crystal & space group & system & functional & remark & result \\
\hline
amorphous indium gallium zinc oxide with an atomic ratio of In:Ga:Zn = 1:1:2 & - & In atom (bonded to 4 O; to 5 O without the defect; 2.13 Å from the defect) at an O vacancy (charge 0; the missing O was bonded to 2 In and 2 Zn; nearest metals Zn at 1.7 Å, In at 2.0 Å, In at 2.1 Å, Zn at 2.4 Å and In at 3.2 Å) & HSE06 on r2SCAN geometries & such values missed their lab check, which had only other elements; a learned potential made the glass & ¹¹⁵In NMR quadrupolar coupling parameter C_Q -191 MHz \\
(110)-cut slab of B1-MgO (Fm-3m) with 10 cationic layers and vacuum on both sides & - & 2×2 cell, with 3 H2O taken up on each face per 50 Å² cell & r2SCAN on r2SCAN+rVV10 geometries & not checked against measurements & energy relative to the bulk rock salt (Fm-3m) phase and free H2O at 0 K 35.5 meV per cation \\
h-BN & - & N$_{B}$, at the measured lattice, charge 0 & DFT (r2SCAN) & such values missed their lab check & N 1s E$_{B}$(defective) − E$_{B}$(pristine) in the initial-state picture for an atom 0.0 Å from the defect centre 3.87 eV; average change in nitrogen 1s binding energy from its perfect-crystal value for 3 atoms 1.5 Å from the defect center (initial-state approximation) 1.40 eV; average change in nitrogen 1s binding energy from its perfect-crystal value for 3 atoms 2.9 Å from the defect center (initial-state approximation) 0.05 eV; N 1s E$_{B}$(defective) − E$_{B}$(pristine) in the initial-state picture for an atom 3.0 Å from the defect centre -0.17 eV \\
free-standing HfO$_{2}$ slab (parent phase: tetragonal P42/nmc, orientation: (101), cation layers: 6) & - & indexed on a 3.6 × 3.6 × 5.2 Å cell, bare, doped with 1 La for Hf and 1 interstitial H per 45 Å² cell, dopants in the outermost cation layer & PBEsol on r2SCAN+rVV10 geometries & not checked against measurements; the doped film is only metastable & dopant solution energy (H$_{2}$O and hexagonal La$_{2}$O$_{3}$ consumed, monoclinic HfO$_{2}$ formed) -2.334 eV per La; change in vacuum-level offset upon doping (face nearer the dopants minus far face) -1.27 eV \\
monoclinic CuAl & C2/m, No. 12 & Cu$_{i}$, cell with β = 125° & PBEsol + transition-state theory with r2SCAN vibrations & the same calculation in r2SCAN missed its lab check on diffusion in compounds; the path runs obliquely to this direction & log10 of the defect diffusion coefficient along the c axis in cm²/s at 300 °C -15.3 \\
cubic Ag & Fm$\bar{3}$m, No. 225 & Ag-site Pd at the energy barrier top for 1/6[11$\bar{2}$] shear on (111) & RPBE on r2SCAN geometries & not checked against measurements & ΔE$_{seg}$ (site adjacent to the fault plane, nearest position, negative = segregation favored) 0.029 eV; ΔE$_{seg}$ (most favorable site near the fault, negative = segregation favored) -0.001 eV \\
pristine (110) facet of W & - & ordered monolayer of the phosphonic acid C11H25O3P (R-PO(OH)2 → RPO3H* + ½ H2, R = undecyl), 4.72 molecules per nm², 1 per cell & rev-vdW-DF2 & not checked against measurements & energy of reaction per attached molecule starting from the unfunctionalised substrate and the gas (negative if downhill) -3.69 eV; energy change per unit area on reaction of the gas with the uncoated surface (negative if energy is released) -17.4 eV/nm²; bare-substrate work function 5.07 eV \\
removal of one neutral fluorine atom from TaOF⁺ in vacuum to leave TaO⁺ & - & - & ωB97M-V//ωB97X-D3(BJ) & not checked against measurements & reaction energy for dissociation at 0 K 5.75 eV \\
Zn replacing one Sn atom in isolated 1L puckered SnS & - & - & r2SCAN+rVV10 + spin-orbit coupling & one charge is never the lowest in HSE06 (negative U); such values missed their lab check & (-1/0) thermodynamic transition level above the valence band edge 1.91 eV; (-1/0) thermodynamic transition level below the conduction band edge -0.12 eV; CTL (0/-1) w.r.t. vacuum -3.05 eV; (-2/-1) thermodynamic transition level above the valence band edge 1.98 eV; (-2/-1) thermodynamic transition level below the conduction band edge -0.20 eV; CTL (-1/-2) w.r.t. vacuum -2.98 eV \\
cubic SiC & F$\bar{4}$3m, No. 216 & interstitial hydrogen atom at a (110)-oriented antiphase boundary, after sliding sideways from the ideal structure, charge +1 & PBEsol on r2SCAN geometries & not checked against measurements & segregation energy at the lowest-energy site in the fault (negative = bound) -0.594 eV \\
clean Si(100)-p(2×2) with buckled dimers & - & band of the C-H stretch of CH3 bonded to N (one mode per cell) at the reacting site after the step Hf(NEtMe)4 → Hf(NEtMe)3* + NEtMe*, 1.2 nm² cell & r2SCAN+rVV10 & the product may have lower forms & mean bond length ⟨r⟩ of the stretching bonds 1.099 angstrom; bond-projected interatomic force constant in Cartesian coordinates 27.8 eV/Å² \\
hexagonal Si$_{3}$N$_{4}$ & P6$_{3}$/m, No. 176 & β-Si3N4-type structure, in shear on (0001) along [-12-10], other stresses relaxed & DFT (r2SCAN) & - & min. optical phonon freq. (Γ point, 28% shear strain, imaginary if < 0) 5.16 THz \\
the gas-phase silylation Hf(CH3O)4 + SiH4 → Hf(CH3O)3(SiH3) + CH3OH & - & - & transition-state theory with Eckart tunneling on ωB97M-V//ωB97X-D3(BJ) & not checked against measurements & log₁₀ of the rate coefficient in cm³ molecule⁻¹ s⁻¹ at 100 °C in the high-pressure limit -33.7; log₁₀ of the rate coefficient in cm³ molecule⁻¹ s⁻¹ at 200 °C in the high-pressure limit -29.1; log₁₀ of the rate coefficient in cm³ molecule⁻¹ s⁻¹ at 300 °C in the high-pressure limit -26.0; log₁₀ of the rate coefficient in cm³ molecule⁻¹ s⁻¹ at 400 °C in the high-pressure limit -23.7 \\
tetragonal Ti$_{2}$Rh & I4/mmm, No. 139 & - & TASK & not checked against measurements & ρ₀λ product along a (constant mean free path approximation) 12.8 ×10⁻¹⁶ Ω m²; ρ₀λ product along c (constant mean free path approximation) 22.1 ×10⁻¹⁶ Ω m²; (ρ₀λ)_avg, average over transport directions, constant mean free path 14.9 ×10⁻¹⁶ Ω m² \\
amorphous InGaZnO4 (cooled at 3 K/ps) & - & O atom (bonded to 1 In and 3 Zn; 2.88 Å from the defect) at an O vacancy (charge +2; the missing O was bonded to 1 In, 1 Ga and 1 Zn; nearest metals Zn at 2.2 Å, Ga at 2.5 Å, In at 2.7 Å, Ga at 3.2 Å and In at 3.4 Å) & LAK on r2SCAN geometries & such values missed their lab check; a learned potential made the glass & ¹⁷O NMR quadrupolar coupling parameter C_Q -2.40 MHz \\
Mo(110) with 10.7 Cl atoms per nm² coadsorbed with a pre-existing (2×1) half monolayer of O in three-fold hollow sites & - & reaction Cl(g) → Cl(surface), 1.12 nm² cell & rev-vdW-DF2//r2SCAN+rVV10 & r2SCAN+rVV10 missed its lab check; a rebuilt layer, which a real surface needn't reach & coverage-averaged reaction energy, 0 → this coverage -2.97 eV \\
freestanding anatase (I41/amd) TiO$_{2}$ (001) slab with 6 cation layers & - & 2×2 cell, with 1 NH3 taken up on each face per 57 Å² cell & r2SCAN+rVV10 & not checked against measurements & average bond length of 3-fold coordinated surface O 1.96 angstrom; average Bader charge of surface O_3c -1.21 e; ⟨d$_{M}$–OH⟩ for 1-coordinate surface OH 1.75 angstrom; avg. OH Bader charge (at the surface, bound to 1 cation) -0.46 e \\
gas-phase silylation Si(CH3)3(N(CH3)2) + Si2H6 → CH3Si(CH3)2SiH3 + SiH3N(CH3)2 & - & - & PW6B95-D3(BJ)//ωB97X-D3(BJ) & not checked against measurements & molar reaction enthalpy Δ$_{r}$H at T = 298 K 13.7 kJ/mol \\
hydroxyl-covered monoclinic ZrO$_{2}$($\bar{1}$11) with 4.5 bridged OH groups per nm² & - & band of the bend of OH bonded to two Zr (the higher in wavenumber of 2 such; 2 modes per cell) at the reacting site after the step O-H* + HfCl4 → O-HfCl3* + HCl, 1.3 nm² cell & DFT-PBEsol & not checked against measurements; the product may have lower forms & out-of-plane IR intensity per cell 3.0 km/mol \\
O vacancy near the amorphous HfO$_{2}$/amorphous Al$_{2}$O$_{3}$ interface & - & 0.3 Å into the amorphous Al2O3 from interface 2, at a site bonded to 1 Al + 2 Hf & HISS & one site in one model; one charge is only metastable; the glass itself may hold the carrier; the defect moves or rebonds away from this site; not converged with the cell's size; a lower structure may be missing; the same calculation in HSE06 missed its lab check & +2/+1 trap level above the valence band edge of amorphous HfO$_{2}$ 7.01 eV \\
reactant complex of the gas-phase protolysis MoO2Br2 + (CH3)2NNH2 → MoO2(CH3N(CH3)NH)Br + HBr & - & singlet & ωB97X-D3(BJ) & - & H-Br bond distance (bond that forms during the reaction) 2.58 angstrom; bond order (Mayer) of the H–Br bond formed on going from reactants to products 0.04 \\
monoclinic (P21/c) Hf$_{0.5}$Zr$_{0.5}$O$_{2}$ with Al on 3.12% and Ga on 3.12% of cation sites and compensating vacancies on 1.56% of O sites & - & stress-free, one quasi-random Hf15Zr15AlGaO63 cell & r2SCAN+rVV10 & not checked against measurements & Hill-averaged bulk modulus 186 GPa; modulus of rigidity (Hill average) 90 GPa \\
gaseous ZrCl4(PH3) & - & name: tetrachloro(phosphine)zirconium & ωB97M-V without VV10//ωB97X-D3(BJ) & - & electric dipole moment 4.38 D \\
3C-SiC (space group F-43m) with 1.56% of the C atoms replaced by In (7.6×10²⁰ cm⁻³) & - & periodic array of neutral dopants, at the undoped r2SCAN lattice, no spin-orbit coupling & DFT (r2SCAN) & not checked against measurements & band velocity relative to the undoped band's (corrected for the array's band folding, valence band, at the level that one hole per dopant would reach) 0.87; spectral weight kept by the valence band after unfolding, at the nominal E$_{F}$ for one hole per dopant 81 %; share of the band on In (valence band, at the level that one hole per dopant would reach) 0.6 %; share of the band on the replaced atom before doping (valence band, at the level that one hole per dopant would reach) 1.1 % \\
amorphous indium gallium zinc oxide with an atomic ratio of In:Ga:Zn = 3:1:2 & - & O atom (neighbours Zn at 1.95 Å (which has 4 O), Ga at 2.14 Å (5 O), In at 2.19 Å (6 O), In at 2.24 Å (6 O); H at 2.24 Å; 2.24 Å from the defect) at interstitial H (charge 0; as H on metal; nearest metals Zn at 1.7 Å, In at 2.6 Å, In at 2.7 Å, Zn at 3.0 Å and Ga at 3.0 Å) & LAK on r2SCAN geometries & a learned potential made the glass; the structure isn't a minimum in HSE06; this form is never the stable one in HSE06 & atomic s spin population ρ$_{s}$ in the PAW sphere 0.005 electrons; α minus β p-electron population in the atom's PAW sphere 0.089 electrons \\
two-atom system of uncharged Mn and Sn in free space & - & lowest electronic state found, head-on collision, by centre-of-mass energy & scalar-relativistic Hartree-Fock & not checked against measurements & closest-approach distance at 1 eV 2.203 angstrom; closest-approach distance at 3 eV 2.021 angstrom; closest-approach distance at 10 eV 1.736 angstrom; closest-approach distance at 30 eV 1.439 angstrom; closest-approach distance at 100 eV 1.131 angstrom; closest-approach distance at 300 eV 0.857 angstrom \\
Al$_{3}$Nb & No. 139 & Cl incorporated on the Al sublattice, Al sublattice 4d, Strukturbericht D0_22 & DFT-PBEsol & not checked against measurements & E$_{f}$ − E$_{f}$,min for Cl sites, Al-rich limit bounded by zero native defect formation energy 2.94 eV; E$_{f}$ − E$_{f}$,min for Cl sites, Nb-rich limit bounded by zero native defect formation energy 0.00 eV; relative formation energy of Cl (most stable site = 0) at chemical potentials midway between the two limits 0.90 eV \\
bare Ru(0001) & - & reaction Ru(EtCp)(NC4H4) → Ru(EtCp)* + NC4H4* (Ru(EtCp)(NC4H4) = (ethylcyclopentadienyl)(pyrrolyl)ruthenium) at a full inhibitor layer of (dimethylamino)trimethylsilane (bound by SiMe3(NMe2) → SiC5H14N* + ½ H2; 1.9 per nm²), less one molecule per cell,, 1.57 nm² cell & optB88-vdW//r2SCAN+rVV10 & not checked against measurements; from a constrained structure, not a true saddle & ΔE‡ relative to the separated reactants -1.41 eV; E$_{a}$ from the adsorbed state 0.83 eV; increase in TS energy caused by the inhibitor, relative to the uninhibited surface, each at its best site 1.73 eV \\
amorphous SiBCN (hydrogen content 8 at.%, cell composition Si$_{28}$B$_{24}$N$_{54}$C$_{8}$H$_{10}$) & - & reaction Si-C + HF → Si-F + H-C of one molecule with one Si-C bond, lowest found in a search over such bonds & PBE0-D3(BJ) on r2SCAN+rVV10 geometries & the same calculation in r2SCAN+rVV10 missed its lab check on reaction energies; the glass is a bond-switching model; this glass's gap and easiest reactions may be those of defects; the attacked bond doesn't fully break & Δ$_{r}$E relative to the infinitely separated molecule and glass, negative if exoergic -3.47 eV \\
SiO$_{2}$/Si(110) interface & - & Si dangling bond (backed by three Si, a centre of the Pb family) near the interface, 0.9 Å into the Si from interface 1, total charge 0, reaction: Si• + H2O → Si-OH + H & HISS & one path at one site in one model; the bonds that change differ from those named; the released atom ends up bonded, not free; not checked against measurements & E$_{TS}$ − E(DB⁰) − E(H$_{2}$O, gas) 1.05 eV; final-state energy relative to the isolated neutral dangling bond and gas-phase H$_{2}$O -0.05 eV \\
aqueous oxidation of the Si-Si bond of SiF-Si across the dimer of a nine-atom cage cut from Si(100) and capped with H (a cluster model of silicon) by H2O2 & - & 3 further explicit waters, etchant at 1 mol/L, multistep oxidation & ωB97M-V/SMD//B3LYP-D4 & this method missed its lab check & free energy of activation ΔG$_{act}$ (25 °C, max. rise from reactants or any prior minimum) 85.9 kJ/mol; log₁₀(k$_{TST}$/s⁻¹) per bond (25 °C, [etchant] = 1 M) -2.3; log10 k$_{Eyring}$ (second order, per bond, k in L mol⁻¹ s⁻¹, dilute limit, 25 °C) -2.3 \\
zinc-blende AlSb & - & Mo$_{Al}$ & hybrid DFT (HSE06) & spin-orbit coupling matters here, and is left out; less sure for a partly filled d or f shell & (0/+1) thermodynamic transition level above the valence band edge 0.61 eV; (0/+1) thermodynamic transition level below the conduction band edge 1.15 eV; (-1/0) thermodynamic transition level above the valence band edge 1.10 eV; (-1/0) thermodynamic transition level below the conduction band edge 0.66 eV \\